Within scalar-relativistic LDA, a free pair of neutral manganese and technetium atoms (zero of energy at infinitely separated atoms, lowest electronic state obtained) (remark: not checked against measurements) is found to have an interaction energy (0.25 Å apart) of 10902.4 eV, an interaction energy (0.3 Å apart) of 7098.7 eV, an interaction energy (0.35 Å apart) of 4738.6 eV, an interaction energy (0.4 Å apart) of 3300.9 eV, an interaction energy (0.45 Å apart) of 2360.7 eV and an interaction energy (0.5 Å apart) of 1726.3 eV.
a free pair of neutral helium and lanthanum atoms (zero of energy at infinitely separated atoms, lowest electronic state obtained) was studied in scalar-relativistic CCSD(T) (remark: not checked against measurements), where its interaction energy (2.4 Å apart) equals 0.316 eV, its interaction energy (2.6 Å apart) equals 0.246 eV, its interaction energy (2.8 Å apart) equals 0.200 eV, its interaction energy (3 Å apart) equals 0.161 eV and its interaction energy (3.25 Å apart) equals 0.120 eV.
Within scalar-relativistic ωB97M-V, a free pair of neutral tellurium and mercury atoms (zero of energy at infinitely separated atoms, lowest electronic state obtained) (remark: not checked against measurements) is found to have an interaction energy (0.4 Å apart) of 8904.7 eV, an interaction energy (0.45 Å apart) of 6235.2 eV, an interaction energy (0.5 Å apart) of 4524.0 eV, an interaction energy (0.6 Å apart) of 2546.9 eV, an interaction energy (0.7 Å apart) of 1479.6 eV and an interaction energy (0.8 Å apart) of 891.2 eV.
Within scalar-relativistic ωB97M-V, a free pair of neutral tin and gold atoms (zero of energy at infinitely separated atoms, lowest electronic state obtained) (remark: not checked against measurements) is found to have an interaction energy (1.5 Å apart) of 36.02 eV, an interaction energy (1.6 Å apart) of 22.22 eV, an interaction energy (1.8 Å apart) of 7.318 eV, an interaction energy (2 Å apart) of 1.023 eV, an interaction energy (2.2 Å apart) of -1.490 eV and an interaction energy (2.4 Å apart) of -2.328 eV.
an isolated pair of neutral Mg and Ar atoms (lowest electronic state found, relative to the separate atoms) was studied in scalar-relativistic Hartree-Fock (remark: not checked against measurements), where its interaction energy (0.4 Å apart) equals 1061.7 eV, its interaction energy (0.45 Å apart) equals 789.8 eV, its interaction energy (0.5 Å apart) equals 583.3 eV, its interaction energy (0.6 Å apart) equals 335.2 eV, its interaction energy (0.7 Å apart) equals 207.5 eV and its interaction energy (0.8 Å apart) equals 137.5 eV.
an isolated pair of neutral Tc and Ru atoms (lowest electronic state found, relative to the separate atoms) was studied in scalar-relativistic MP2 (remark: not checked against measurements; far from CCSD(T), as second order isn't enough), where its interaction energy (1.4 Å apart) equals 15.52 eV, its interaction energy (1.5 Å apart) equals 5.273 eV and its interaction energy (1.6 Å apart) equals -0.834 eV.
a free pair of neutral helium and magnesium atoms (zero of energy at infinitely separated atoms, lowest electronic state obtained) was studied in scalar-relativistic MP2 (remark: not checked against measurements), where its interaction energy (0.05 Å apart) equals 5043.8 eV, its interaction energy (0.07 Å apart) equals 3250.3 eV, its interaction energy (0.1 Å apart) equals 1967.7 eV, its interaction energy (0.125 Å apart) equals 1396.8 eV, its interaction energy (0.15 Å apart) equals 1032.7 eV and its interaction energy (0.2 Å apart) equals 613.0 eV.
Within scalar-relativistic MP2, an isolated pair of neutral Nb and W atoms (lowest electronic state found, relative to the separate atoms) (remark: not checked against measurements; lacks spin-orbit coupling, which matters here) is found to have an interaction energy (1.1 Å apart) of 124.2 eV, an interaction energy (1.2 Å apart) of 71.86 eV and an interaction energy (1.3 Å apart) of 39.44 eV.
Within scalar-relativistic CCSD(T), an isolated pair of neutral Ne and Ba atoms (lowest electronic state found, relative to the separate atoms) (remark: not checked against measurements; the basis may hold a barely bound electron too tightly) is found to have an interaction energy (0.35 Å apart) of 2800.8 eV.
a free pair of neutral carbon and cadmium atoms (zero of energy at infinitely separated atoms, lowest electronic state obtained) was studied in scalar-relativistic PBE0 (remark: not checked against measurements), where its interaction energy (1 Å apart) equals 44.99 eV, its interaction energy (1.1 Å apart) equals 28.82 eV, its interaction energy (1.2 Å apart) equals 18.44 eV, its interaction energy (1.3 Å apart) equals 11.60 eV, its interaction energy (1.4 Å apart) equals 7.042 eV and its interaction energy (1.5 Å apart) equals 3.999 eV.
an isolated pair of neutral F and Cr atoms (lowest electronic state found, relative to the separate atoms) was studied in scalar-relativistic LDA (remark: not checked against measurements), where its interaction energy (0.9 Å apart) equals 45.07 eV, its interaction energy (1 Å apart) equals 26.11 eV, its interaction energy (1.1 Å apart) equals 13.86 eV, its interaction energy (1.2 Å apart) equals 5.577 eV, its interaction energy (1.3 Å apart) equals 0.224 eV and its interaction energy (1.4 Å apart) equals -2.972 eV.
a free pair of neutral tellurium and xenon atoms (zero of energy at infinitely separated atoms, lowest electronic state obtained) was studied in scalar-relativistic LDA (remark: not checked against measurements), where its interaction energy (0.35 Å apart) equals 10023.2 eV, its interaction energy (0.4 Å apart) equals 7026.5 eV, its interaction energy (0.45 Å apart) equals 5044.8 eV, its interaction energy (0.5 Å apart) equals 3722.9 eV, its interaction energy (0.6 Å apart) equals 2075.5 eV and its interaction energy (0.7 Å apart) equals 1240.2 eV.